Calculated properties

| formula | space group | system | theory | remark | workfunction [eV] |
|---|---|---|---|---|---|
| BaNiGe | - | (001) surface slab, thickness: approx. 8 Å, indexing: ordered cell | TASK | doubtful | 3.72 |
| VNi3 | Pmmn | (100) surface, 4.0 Å film | r2SCAN | - | 5.08 |
| Ta3Mo(101) surface | No. 129 | slab thickness = 9.4 Å | HSE12s | - | 3.67 |
| YAgAl(11-20) surface | No. 187 | slab thickness = 9.1 Å | r2SCAN | doubtful: the cells may differ in a second way, such as a distortion that only some of them made, so their differences needn't come from the stated change | 3.87 |
| Ti5Sb3(101) surface | No. 140 | slab thickness = 4.8 Å | PBEsol | - | 4.33 |
| thorium monoselenide | - | (110) surface slab, approx. thickness 10 Å, La instead of the outermost Th | r2SCAN | - | 1.71 |
| CoCuAl(100) surface | No. 11 | slab thickness = 11.5 Å | PBEsol | - | 4.48 |
| BaMgAu2Zn | - | (100) film, about 9 Å thick, with Ag for the outermost Au | PBEsol | - | 3.37 |
| LaIrGe2Si(100) surface | No. 107 | slab thickness = 4.4 Å | r2SCAN+SOC | - | 4.19 |
| LaIrAs2(11-20) surface | No. 166 | slab thickness = 6.1 Å | r2SCAN+SOC | - | 3.61 |
| CoPt(100) surface | No. 129 | slab thickness = 10.7 Å | HSE12s | - | 4.61 |
| BaSr2Au6 | P6/mmm | (10-10) surface, 14.2 Å film | N12 | - | 3.28 |
| TiCoAl | P63/mmc | (10-10) surface, 10.8 Å film | SG4 | - | 3.34 |
| Zr4InC2S(11-20) surface | No. 187 | slab thickness = 8.4 Å | HSE06 | - | 3.00 |
| CrWCN(11-20) surface | No. 156 | slab thickness = 5.6 Å | SCAN+rVV10 | - | 4.81 |
| Ag5Se | P-62m | (10-10) surface, 4.4 Å film | r2SCAN | - | 4.21 |